Calculated properties

## unmodified cobalt (0001), ordered monolayer of the thiol C11H24OS (R-SH → RS* + ½ H2, R = 11-hydroxyundecyl), 4.76 molecules per nm², 1 per cell
optB88-vdW on rev-vdW-DF2 geometries results
remark: not checked against measurements; uncertain by about 0.2 μB
Δμ<sub>spin</sub> of the ferromagnetic slab (coated − uncoated): -0.6 μB per molecule